Calculated properties

the Y-Co-Al compound Y₂CoAl (P4/mmm, #123) was studied in PET-OMat-S (machine-learned potential), where its bulk modulus equals 69 GPa. niobium tungsten germanide (Nb₂WGe₂) (P4/mbm, #127) was studied in MACE-MPA-0 (machine-learned potential), where its bulk modulus equals 205 GPa. scandium sulfide (Sc₅S₆) (C2/m, #12) was studied in PET-OMat-S (machine-learned potential), where its bulk modulus equals 80 GPa. the Nb-Ir-Pd compound Nb₅Ir₄Pd (P4/mmm, #123) was studied in SevenNet-0 (machine-learned potential), where its bulk modulus equals 232 GPa. the Mo-Ru-Al compound MoRu₂Al (P4/mmm, #123) was studied in PET-OMat-S (machine-learned potential), where its bulk modulus equals 239 GPa. Within r2SCAN meta-GGA, the Ir-Ga-Al compound IrGa₄Al (I4/mcm, #140) is found to have a bulk modulus of 111 GPa. Within PET-MAD-S 1.6 (machine-learned potential), the Ti-Cu-Ga compound Ti₆CuGa₂ (P6̄2m, #189) is found to have a bulk modulus of 113 GPa. Sr₄Ni₂Pt₆Si₇Ge (I4̄2m, #121) was studied in MACE-MPA-0 (machine-learned potential), where its bulk modulus equals 102 GPa. Within PET-OMat-S (machine-learned potential), K2VBr6 (Fm-3m) is found to have a bulk modulus of 12 GPa. Within r2SCAN meta-GGA, Ta3W (P4/mmm) is found to have a bulk modulus of 228 GPa. Within GGA-PBEsol, Sc4TaS2 (Cmcm) is found to have a bulk modulus of 91 GPa. titanium platinum silicide (Ti₂PtSi₂) (P4/mbm, #127) was studied in PET-MAD-S 1.6 (machine-learned potential), where its bulk modulus equals 155 GPa. the Ti-Ni compound Ti₃Ni₅ (P4/mmm, #123) was studied in SevenNet-l3i5 (machine-learned potential), where its bulk modulus equals 188 GPa. Mg2MnCdS2Te2 (Cm) was studied in SevenNet-0 (machine-learned potential), where its bulk modulus equals 43 GPa. Within MACE-MPA-0 (machine-learned potential), Ta₄Ru₂NiPdSn₄ (I4̄, #82) is found to have a bulk modulus of 179 GPa. Within HSE06 hybrid DFT, indium gallium aluminum phosphide (InGaAl₄P₆) (P1, #1) is found to have a bulk modulus of 87 GPa.